DFT results

Calculations on an In atom (with a share of the trapped electrons; neighbours O at 2.12, 2.12, 2.13 and 2.58 Å; nearest metal In at 2.73 Å; 4.97 Å from the defect) at interstitial H (charge -1; as a hydroxyl; nearest metals In at 2.7 Å, In at 2.8 Å, In at 2.9 Å, Ga at 2.9 Å and Ga at 2.9 Å) in amorphous In-Ga-Zn oxide (In:Ga:Zn = 2:1:1) with r2SCAN meta-GGA (remark: such values missed their lab check, which had only other elements; a learned potential made the glass; metals trap two of the electrons, and in HSE06 such forms are almost never as stable as charge +1; includes a lasting rearrangement of the glass) yield a ¹¹⁵In NQCC (C_Q) of -146 MHz and an asymmetry parameter η of the electric field gradient tensor of 0.79.

With LAK on r2SCAN geometries, we obtain for an In atom (bonded to 5 O at 2.05 to 2.35 Å) (the lower in coupling of 2 such) in amorphous In-Ga-Zn-O (In:Ga:Zn = 2:1:3) (undefected host, quenched structure no. 2) (remark: such values missed their lab check, which had only other elements; a learned potential made the glass; the sign means little, as η is near 1) a ¹¹⁵In NQCC (C_Q) of -299 MHz.

With LAK on r2SCAN geometries, we obtain for an In atom (bonded to 6 O at 2.06 to 2.40 Å) in amorphous In-Ga-O with In:Ga = 1:1 (undefected host, quenched structure no. 2) (remark: such values missed their lab check, which had only other elements; a learned potential made the glass) a ¹¹⁵In NQCC (C_Q) of 250 MHz.

Calculations on an In atom (bonded to 5 O and 1 H; to 6 O without the defect; 1.94 Å from the defect) at an O vacancy holding one H (charge +1; as H on metal; the missing O was bonded to 3 In and 1 Zn; nearest metals Zn at 2.0 Å, In at 2.2 Å, In at 2.5 Å, In at 2.5 Å and In at 3.6 Å) in amorphous In-Ga-Zn-O (In:Ga:Zn = 3:1:2) with HSE06 on r2SCAN geometries (remark: such values missed their lab check, which had only other elements; a learned potential made the glass) yield a ¹¹⁵In NQCC (C_Q) of -147 MHz.

Calculations on an In atom (bonded to 4 O; to 5 O without the defect; 2.42 Å from the defect) at an O vacancy (charge 0; the missing O was bonded to 1 In, 2 Ga and 1 Zn; nearest metals Ga at 1.7 Å, Zn at 1.8 Å, In at 2.4 Å, Ga at 2.5 Å and Ga at 3.4 Å) in low-density amorphous structure of InGaZnO4 at 5.53 grams per cubic centimetre with HSE06 on r2SCAN geometries (remark: such values missed their lab check, which had only other elements; a learned potential made the glass) yield a ¹¹⁵In NQCC (C_Q) of -179 MHz.

With LAK on r2SCAN geometries, we obtain for an In atom (bonded to 5 O; 3.88 Å from the defect) at interstitial H (charge -1; as H on metal; nearest metals Zn at 1.7 Å, Zn at 1.8 Å, In at 2.2 Å, Zn at 3.3 Å and Zn at 3.3 Å) in amorphous In-Zn-O with In:Zn = 1:1 (remark: such values missed their lab check, which had only other elements; a learned potential made the glass; usually not the lowest form at this charge; includes a lasting rearrangement of the glass; the sign means little, as η is near 1) a ¹¹⁵In NQCC (C_Q) of -101 MHz.

With r2SCAN with semicore states, we obtain for an In atom (bonded to 6 O at 2.11 to 2.29 Å) in amorphous In-Ga-Zn-O (In:Ga:Zn = 3:1:1) (undefected host, quenched structure no. 4) (remark: such values missed their lab check, which had only other elements; a learned potential made the glass) a ¹¹⁵In NQCC (C_Q) of 142 MHz.

With r2SCAN with semicore states, we obtain for an In atom (bonded to 4 O at 1.99 to 2.17 Å) in amorphous In-Ga-Zn-O (In:Ga:Zn = 3:2:1) (undefected host, quenched structure no. 2) (remark: such values missed their lab check, which had only other elements; a learned potential made the glass) a ¹¹⁵In NQCC (C_Q) of -371 MHz.

Calculations on an In atom (bonded to 5 O; to 6 O without the defect; 2.82 Å from the defect) at an O vacancy (charge 0; the missing O was bonded to 2 In and 2 Zn; nearest metals Zn at 1.6 Å, Zn at 1.8 Å, In at 1.9 Å, In at 2.8 Å and Zn at 2.9 Å) in amorphous In-Zn-O with In:Zn = 1:3 with LAK on r2SCAN geometries (remark: such values missed their lab check, which had only other elements; a learned potential made the glass) yield a ¹¹⁵In NQCC (C_Q) of -220 MHz.

With LAK on r2SCAN geometries, we obtain for an In atom (bonded to 5 O; 3.14 Å from the defect) at interstitial H (charge -1; as a hydroxyl; nearest metals Ga at 2.4 Å, Zn at 2.7 Å, Ga at 2.9 Å, In at 3.1 Å and In at 3.2 Å) in amorphous In-Ga-Zn-O (In:Ga:Zn = 1:3:2) (remark: such values missed their lab check, which had only other elements; a learned potential made the glass; metals trap two of the electrons, and in HSE06 such forms are almost never as stable as charge +1; includes a lasting rearrangement of the glass) a ¹¹⁵In NQCC (C_Q) of -283 MHz.

Calculations on an In atom (bonded to 5 O; 3.27 Å from the defect) at interstitial H (charge -1; as H on metal; nearest metals Zn at 1.7 Å, In at 1.7 Å, Zn at 2.5 Å, In at 3.1 Å and In at 3.3 Å) in amorphous In-Ga-Zn oxide (In:Ga:Zn = 5:1:3) with r2SCAN meta-GGA (remark: such values missed their lab check, which had only other elements; a learned potential made the glass; usually not the lowest form at this charge) yield a ¹¹⁵In NQCC (C_Q) of 147 MHz and an asymmetry parameter η of the electric field gradient tensor of 0.87.

Calculations on an In atom (bonded to 5 O; 2.60 Å from the defect) at interstitial H (charge -1; as a hydroxyl; nearest metals In at 2.6 Å, In at 2.7 Å, In at 3.0 Å, In at 3.2 Å and In at 3.2 Å) in amorphous In2O3 with LAK on r2SCAN geometries (remark: such values missed their lab check, which had only other elements; a learned potential made the glass; it may ionize in a larger cell; metals trap two of the electrons, and in HSE06 such forms are almost never as stable as charge +1; includes a lasting rearrangement of the glass) yield a ¹¹⁵In NQCC (C_Q) of 252 MHz.

Calculations on an In atom (bonded to 6 O at 2.08 to 2.33 Å) in amorphous In-Zn-O with In:Zn = 5:1 (undefected host, quenched structure no. 1) with r2SCAN with semicore states (remark: such values missed their lab check, which had only other elements; a learned potential made the glass) yield a ¹¹⁵In NQCC (C_Q) of 199 MHz.

Calculations on an In atom (bonded to 6 O at 2.05 to 2.42 Å) in amorphous In-Ga-O with In:Ga = 3:1 (undefected host, quenched structure no. 3) with HSE06 on r2SCAN geometries (remark: such values missed their lab check, which had only other elements; a learned potential made the glass) yield a ¹¹⁵In NQCC (C_Q) of -381 MHz.

With r2SCAN meta-GGA, we obtain for an In atom (bonded to 6 O; 3.52 Å from the defect) at interstitial H (charge -1; as H on metal; nearest metals In at 1.8 Å, In at 2.2 Å, Ga at 2.3 Å, In at 2.6 Å and Ga at 3.5 Å) in amorphous In-Ga oxide (In:Ga = 2:1) (remark: such values missed their lab check, which had only other elements; a learned potential made the glass; usually not the lowest form at this charge) a ¹¹⁵In NQCC (C_Q) of 129 MHz and an asymmetry parameter η of the electric field gradient tensor of 0.80.

Calculations on an In atom (bonded to 6 O; to 7 O without the defect; 2.60 Å from the defect) at interstitial H (charge +1; as a hydroxyl; nearest metals In at 2.5 Å, In at 2.6 Å, In at 2.7 Å, In at 2.9 Å and In at 3.1 Å) in amorphous In-Ga-Zn-O (In:Ga:Zn = 10:1:1) with HSE06 on r2SCAN geometries (remark: such values missed their lab check, which had only other elements; a learned potential made the glass; includes a lasting rearrangement of the glass) yield a ¹¹⁵In NQCC (C_Q) of 143 MHz.